DFT results

* bare α-Al2O3(0001), ordered monolayer of the phosphonic acid C8H19O3P (R-PO(OH)2 → RPO3H* + H*, R = octyl, H* on a surface anion), 5.11 molecules per nm², 1 per cell: rev-vdW-DF2 (remark: this kind of calculation missed its lab check; such tilts were far too large; protons moved, so the layer isn't quite the equation's product; includes a rearrangement of the surface) inclination of the molecular tails to the surface normal 33 °
* gas-phase reaction SiMeCl3 → SiCl3 + Me: ωB97M(2)//PBE0-D3(BJ) bond dissociation enthalpy, ΔH_298 401.5 kJ mol⁻¹
* short-circuited Ru(0001)/Hf0.5Zr0.5O2(111)/Ru(0001) capacitor with a polar Pca2_1 film, 6 cation planes thick, ordered alloy, hcp Ru strained to fit the film, abrupt single-domain model, polarization counted from cubic fluorite, with 1/2 O added and 1/2 H added for each outermost cation at its top interface, polarized toward the top interface, at the interface that the polarization points away from: r2SCAN+rVV10 (remark: not checked against measurements; the film became distorted at an interface) d_int (last cation plane of the film to first plane of the electrode) 2.91 Å, electrode rumpling (first atomic layer) 0.15 Å, areal Bader charge density of the nearer half of the electrode 1.58 e/nm², average atoms-in-molecules (AIM) charge q(O) of the film's outermost oxygen -1.24 e, maximum height of the film's O atoms above its outermost cation plane 1.01 Å
* the gas-phase reaction La(OAc)3 → La(OAc)2 + OAc: r2SCAN-D4//PBE0-D3(BJ) (remark: not checked against measurements; the functionals disagree widely) bond dissociation enthalpy, ΔH_298 538.4 kJ mol⁻¹